Simulation summary

a-GaZnO (Ga:Zn = 2:1), O atom (neighbours Ga at 1.88 Å (which has 4 O), Ga at 1.92 Å (4 O), Zn at 2.05 Å (4 O), Zn at 2.11 Å (4 O)), defect-free quenched configuration #6, spectral broadening 1 eV, measured ZnO peak used as the energy calibration standard
functional: LAK with a full core hole on r2SCAN geometries
remark: such values missed their lab check; a learned potential made the glass
O K-edge absorption onset at a cross section of 0.25 Mb: 532.92 eV
center of gravity of the O K-edge absorption from 528 to 548 eV: 538.72 eV
oxygen K-edge absorption peak energy (1st of 2 peaks): 534.6 eV
O K-edge absorption peak energy (2nd of 2 peaks): 538.7 eV

amorphous In-Zn oxide (In:Zn = 1:2), O atom (of a hydroxyl; neighbours Zn at 2.04 Å (which has 4 O), In at 2.16 Å (6 O), Zn at 2.20 Å (5 O); H at 0.974 Å; 0.97 Å from the defect) at interstitial H (charge +1; as a hydroxyl; nearest metals Zn at 2.4 Å, Zn at 2.5 Å, Zn at 2.5 Å, In at 2.6 Å and Zn at 2.6 Å), 1 eV broadening, energy scale calibrated to ZnO's measured peak
functional: r2SCAN with half a core hole
remark: such values missed their lab check; a learned potential made the glass
O K-edge absorption onset at a cross section of 0.25 Mb: 533.92 eV
center of gravity of the O K-edge absorption from 528 to 548 eV: 540.00 eV
oxygen K-edge absorption peak energy (1st of 2 peaks): 535.8 eV
O K-edge absorption peak energy (2nd of 2 peaks): 541.1 eV

a-GaZnO (Ga:Zn = 1:2), O atom (neighbours Ga at 1.91 Å (which has 4 O), Zn at 2.00 Å (4 O), Zn at 2.00 Å (4 O), Zn at 2.04 Å (4 O)), defect-free quenched configuration #5, spectral broadening 1 eV, measured ZnO peak used as the energy calibration standard
functional: r2SCAN with a full core hole
remark: such values missed their lab check; a learned potential made the glass
O K-edge absorption onset at a cross section of 0.25 Mb: 532.62 eV
center of gravity of the O K-edge absorption from 528 to 548 eV: 538.73 eV
oxygen K-edge absorption peak energy (1st of 2 peaks): 534.5 eV
O K-edge absorption peak energy (2nd of 2 peaks): 537.1 eV

a-InGaZnO (In:Ga:Zn = 3:2:1), O atom (of a hydroxyl; neighbours Zn at 2.08 Å (which has 4 O), In at 2.15 Å (6 O), In at 2.32 Å (6 O); H at 0.999 Å; 1.0 Å from the defect) at interstitial H (charge +1; as a hydroxyl; nearest metals In at 2.5 Å, Zn at 2.5 Å, Zn at 2.8 Å, In at 2.9 Å and In at 3.0 Å), 1 eV smearing, energy calibration from the experimental ZnO peak position
functional: r2SCAN with a full core hole
remark: such values missed their lab check; a learned potential made the glass
O K-edge absorption onset at a cross section of 0.25 Mb: 532.94 eV
center of gravity of the O K-edge absorption from 528 to 548 eV: 539.55 eV
oxygen K-edge absorption peak energy (1st of 3 peaks): 534.3 eV
O K-edge absorption peak energy (2nd of 3 peaks): 539.3 eV
position of the 3rd of 3 oxygen K-edge X-ray absorption peaks: 545.2 eV

a-InZnO (In:Zn = 1:5), O atom (neighbours Zn at 1.95 Å (which has 4 O), Zn at 1.96 Å (4 O), Zn at 1.98 Å (4 O), Zn at 2.04 Å (4 O)), defect-free quenched configuration #1, spectral broadening 1 eV, measured ZnO peak used as the energy calibration standard
functional: LAK with a full core hole on r2SCAN geometries
remark: such values missed their lab check; a learned potential made the glass
O K-edge absorption onset at a cross section of 0.25 Mb: 531.92 eV
center of gravity of the O K-edge absorption from 528 to 548 eV: 538.37 eV
oxygen K-edge absorption peak energy (1st of 2 peaks): 535.0 eV
O K-edge absorption peak energy (2nd of 2 peaks): 544.6 eV

a-InGaZnO (In:Ga:Zn = 1:4:1), O atom (neighbours Ga at 1.85 Å (which has 5 O), Ga at 1.93 Å (5 O), In at 2.11 Å (5 O)), defect-free quenched configuration #7, spectral broadening 1 eV, measured ZnO peak used as the energy calibration standard
functional: LAK with a full core hole on r2SCAN geometries
remark: such values missed their lab check; a learned potential made the glass
O K-edge absorption onset at a cross section of 0.25 Mb: 531.96 eV
center of gravity of the O K-edge absorption from 528 to 548 eV: 538.55 eV
oxygen K-edge absorption peak energy (1st of 2 peaks): 534.9 eV
O K-edge absorption peak energy (2nd of 2 peaks): 536.7 eV

a-InZnO (In:Zn = 1:3), O atom (neighbours Zn at 1.93 Å (which has 4 O), Zn at 1.94 Å (4 O), Zn at 1.94 Å (4 O), In at 2.26 Å (6 O)), defect-free quenched configuration #5, spectral broadening 1 eV, measured ZnO peak used as the energy calibration standard
functional: r2SCAN with a full core hole
remark: such values missed their lab check; a learned potential made the glass
O K-edge absorption onset at a cross section of 0.25 Mb: 532.01 eV
center of gravity of the O K-edge absorption from 528 to 548 eV: 538.80 eV
oxygen K-edge absorption peak energy (1st of 3 peaks): 533.5 eV
O K-edge absorption peak energy (2nd of 3 peaks): 538.2 eV
position of the 3rd of 3 oxygen K-edge X-ray absorption peaks: 541.7 eV

a-InZnO (In:Zn = 2:1), O atom (of those within 4 Å) whose 1s level changes most at an O vacancy (charge +2)
functional: LAK with a full core hole on r2SCAN geometries
remark: such values missed their lab check; a learned potential made the glass; some sites aren't minima in HSE06; some sites include a lasting rearrangement of the glass
mean O K-edge NEXAFS onset of the 4 sites having 3 In as bonded neighbours (threshold of 0.25 Mb, spectra broadened by 1 eV and calibrated to the experimental peak of ZnO): 530.98 eV
photon energy at which the O K-edge cross-section first reaches 0.25 Mb, averaged over the 9 sites bonded to 3 In and 1 Zn (1 eV broadening, calibrated to the measured ZnO peak): 531.28 eV
mean O K-edge NEXAFS onset of the 12 sites having 4 In as bonded neighbours (threshold of 0.25 Mb, spectra broadened by 1 eV and calibrated to the experimental peak of ZnO): 531.13 eV
O K-edge XAS centroid (528–548 eV, 1 eV broadening, calibrated to the measured ZnO peak, averaged over 35 sites): 538.17 eV
center of gravity of the O K-edge absorption spectrum between 528 and 548 eV (broadened by 1 eV, calibrated against the measured peak of ZnO, lowest of 35 sites): 537.80 eV
highest O K-edge XAS centroid among 35 sites (528–548 eV window, 1 eV broadening, aligned to the experimental peak of ZnO): 538.51 eV

amorphous In-Ga-Zn oxide (In:Ga:Zn = 2:3:1), O atom (neighbours Ga at 1.88 Å (which has 4 O), Ga at 1.93 Å (5 O), Zn at 2.17 Å (5 O), In at 2.29 Å (6 O)), defect-free, quenched sample 5, 1 eV broadening, energy scale calibrated to ZnO's measured peak
functional: r2SCAN with a full core hole
remark: such values missed their lab check; a learned potential made the glass
O K-edge absorption onset at a cross section of 0.25 Mb: 532.36 eV
center of gravity of the O K-edge absorption from 528 to 548 eV: 538.88 eV
oxygen K-edge absorption peak energy (1st of 3 peaks): 534.9 eV
O K-edge absorption peak energy (2nd of 3 peaks): 538.2 eV
position of the 3rd of 3 oxygen K-edge X-ray absorption peaks: 545.2 eV

a-InGaZnO (In:Ga:Zn = 2:1:3), O atom (neighbours Zn at 2.01 Å (which has 4 O), In at 2.14 Å (5 O), In at 2.14 Å (5 O), In at 2.37 Å (5 O)), defect-free quenched configuration #2, spectral broadening 1 eV, measured ZnO peak used as the energy calibration standard
functional: r2SCAN with a full core hole
remark: such values missed their lab check; a learned potential made the glass
O K-edge absorption onset at a cross section of 0.25 Mb: 531.63 eV
center of gravity of the O K-edge absorption from 528 to 548 eV: 538.00 eV
oxygen K-edge absorption peak energy (1st of 3 peaks): 533.0 eV
O K-edge absorption peak energy (2nd of 3 peaks): 536.9 eV
position of the 3rd of 3 oxygen K-edge X-ray absorption peaks: 538.8 eV

amorphous InGaZnO4 of low density (4.75 g/cm³), O atom (neighbours In at 2.05 Å (which has 4 O), In at 2.08 Å (5 O), In at 2.12 Å (6 O)), defect-free, quenched sample 8, 1 eV broadening, energy scale calibrated to ZnO's measured peak
functional: r2SCAN with half a core hole
remark: such values missed their lab check; a learned potential made the glass
O K-edge absorption onset at a cross section of 0.25 Mb: 530.93 eV
center of gravity of the O K-edge absorption from 528 to 548 eV: 538.41 eV
oxygen K-edge absorption peak energy (1st of 3 peaks): 533.5 eV
O K-edge absorption peak energy (2nd of 3 peaks): 536.5 eV
position of the 3rd of 3 oxygen K-edge X-ray absorption peaks: 542.4 eV

amorphous In-Ga oxide (In:Ga = 3:1), O atom (of a hydroxyl; neighbours In at 2.18 Å (which has 6 O), In at 2.20 Å (5 O), In at 2.33 Å (6 O); H at 0.971 Å; 0.97 Å from the defect) at interstitial H (charge +1; as a hydroxyl; nearest metals In at 2.7 Å, In at 2.7 Å, In at 2.8 Å, Ga at 3.1 Å and In at 3.5 Å), 1 eV broadening, energy scale calibrated to ZnO's measured peak
functional: r2SCAN with half a core hole
remark: such values missed their lab check; a learned potential made the glass
O K-edge absorption onset at a cross section of 0.25 Mb: 533.54 eV
center of gravity of the O K-edge absorption from 528 to 548 eV: 539.97 eV
oxygen K-edge absorption peak energy (1st of 4 peaks): 536.8 eV
O K-edge absorption peak energy (2nd of 4 peaks): 538.7 eV
position of the 3rd of 4 oxygen K-edge X-ray absorption peaks: 542.1 eV
energy of the 4th of 4 peaks in the oxygen K-edge X-ray absorption spectrum: 547.4 eV

a-InGaZnO (In:Ga:Zn = 1:3:6), O atom (neighbours Zn at 1.96 Å (which has 4 O), Zn at 2.00 Å (4 O), Zn at 2.05 Å (4 O), Zn at 2.19 Å (4 O), In at 2.60 Å (6 O)), defect-free quenched configuration #5, spectral broadening 1 eV, measured ZnO peak used as the energy calibration standard
functional: r2SCAN with a full core hole
remark: such values missed their lab check; a learned potential made the glass
O K-edge absorption onset at a cross section of 0.25 Mb: 532.06 eV
center of gravity of the O K-edge absorption from 528 to 548 eV: 538.25 eV
oxygen K-edge absorption peak energy (1st of 2 peaks): 534.7 eV
O K-edge absorption peak energy (2nd of 2 peaks): 539.9 eV

a-InGaO (In:Ga = 1:2), O atom (neighbours Ga at 1.87 Å (which has 4 O), Ga at 1.95 Å (6 O), In at 2.14 Å (5 O)), defect-free quenched configuration #7, spectral broadening 1 eV, measured ZnO peak used as the energy calibration standard
functional: r2SCAN with half a core hole
remark: such values missed their lab check; a learned potential made the glass
O K-edge absorption onset at a cross section of 0.25 Mb: 531.96 eV
center of gravity of the O K-edge absorption from 528 to 548 eV: 539.02 eV
oxygen K-edge absorption peak energy (1st of 4 peaks): 534.6 eV
O K-edge absorption peak energy (2nd of 4 peaks): 538.0 eV
position of the 3rd of 4 oxygen K-edge X-ray absorption peaks: 542.7 eV
energy of the 4th of 4 peaks in the oxygen K-edge X-ray absorption spectrum: 547.0 eV

a-GaZnO (Ga:Zn = 1:1), O atom (neighbours Ga at 1.85 Å (which has 4 O), Ga at 1.94 Å (4 O), Ga at 2.00 Å (5 O), Zn at 2.13 Å (4 O); 3.28 Å from the defect) at an O vacancy (charge +2; the missing O was bonded to 2 Ga and 1 Zn; nearest metals Ga at 2.7 Å, Ga at 3.2 Å, Ga at 3.3 Å, Zn at 3.4 Å and Ga at 3.5 Å), 1 eV smearing, energy calibration from the experimental ZnO peak position
functional: r2SCAN with a full core hole
remark: such values missed their lab check; a learned potential made the glass; includes a lasting rearrangement of the glass
O K-edge absorption onset at a cross section of 0.25 Mb: 533.29 eV
center of gravity of the O K-edge absorption from 528 to 548 eV: 538.93 eV
oxygen K-edge absorption peak energy (1st of 3 peaks): 535.0 eV
O K-edge absorption peak energy (2nd of 3 peaks): 537.5 eV
position of the 3rd of 3 oxygen K-edge X-ray absorption peaks: 539.7 eV

a-InZnO (In:Zn = 5:1), O atom (of those within 4 Å) whose 1s level changes most at an O vacancy (charge 0)
functional: LAK with a full core hole on r2SCAN geometries
remark: such values missed their lab check; a learned potential made the glass; most sites may ionize in a larger cell; some sites aren't minima in HSE06; some sites include a lasting rearrangement of the glass
mean of 21 site-resolved O K-edge NEXAFS onsets (threshold of 0.25 Mb, spectra broadened by 1 eV and calibrated to the experimental peak of ZnO): 531.29 eV
O K-edge onset (σ = 0.25 Mb, 1 eV broadening, calibrated to expt. ZnO peak, min. of 21 sites): 530.43 eV
maximum O K-edge absorption onset over 21 sites (cross-section threshold 0.25 Mb, 1 eV broadening, calibrated to the measured ZnO peak): 531.83 eV
1σ(E_onset) for O K-edge absorption over 21 sites: 0.31 eV
photon energy at which the O K-edge cross-section first reaches 0.25 Mb, averaged over the 3 sites bonded to 2 In and 2 Zn (1 eV broadening, calibrated to the measured ZnO peak): 531.47 eV
mean O K-edge NEXAFS onset of the 4 sites having 3 In as bonded neighbours (threshold of 0.25 Mb, spectra broadened by 1 eV and calibrated to the experimental peak of ZnO): 531.07 eV